Compound, Case, Method, Remark, Result
HCOOH on bare TiN(111) (Ti termination), "not dissociated, surface concentration 1.08E14 cm-2", vdW-DF2, "the program warned about an electronic state; may include a change of the slab's magnetic state; at best metastable, as a reacted form is lower in r2SCAN+rVV10", shortest bond length between an C atom of the adsorbate and an Ti atom of the surface 2.17 Å
"cyclo[CH2CH2CH2CH2CH2]/C54-TiSi2(131), Si/Ti termination, axes a < b < c", -, rev-vdW-DF2, -, closest C(ads)–Ti(surf) contact 2.64 Å; closest H(ads)–Ti(surf) contact 2.03 Å; maximum C-C bond length within the adsorbate 1.55 Å